Crystal	Space group	Functional	Remark	Energy of formation [eV/atom]
monoclinic SnC<sub>3</sub>O<sub>8</sub>	C2, no. 5	SevenNet-l3i5+D3(BJ) (machine-learned potential)	-	-1.03
Ni7Sn4	P-6m2	r2SCAN	doubtful: it includes the strain energy of another functional's geometry	-0.11
monoclinic In<sub>7</sub>P<sub>4</sub>As<sub>3</sub>	Cm, no. 8	PBEsol	-	-0.20
KScTi2O6	P4/mmm	PBEsol	-	-2.86
orthorhombic ScNbGa<sub>2</sub>	Pmmm, no. 47	PBEsol	-	-0.45
In4GaSb3N2	Imm2	PBE	-	0.09
hexagonal Ti<sub>3</sub>Pd<sub>3</sub>GeSi<sub>2</sub>	P-62m, no. 189	PET-OMat-S (machine-learned potential)	-	-0.75
Pt2WGa	Fm-3m	PBEsol	-	0.01